Task: estimate the DFT-r2SCAN result for Pb₅Zr₂Ti₃O₁₅ (Pmm2).
Answer: mode Grüneisen parameter γ_i for the highest zone-centre optical mode -0.63, pressure coefficient dν/dP of the highest optical mode at Γ -5.87 cm⁻¹ per GPa, highest Γ-point phonon frequency without LO–TO splitting 736 cm-1, pressure coefficient of the highest-frequency Raman-active mode -5.87 cm⁻¹ per GPa and bulk modulus under hydrostatic pressure 79 GPa